OsThSi3 in I4mm by DFT (r2SCAN) → mass per unit volume 9.39 g cm⁻³, energy relative to competing phases -30 meV per atom, energy of cohesion 6.30 eV/atom, total density of states (TDOS) at E_F 0.29 per eV per atom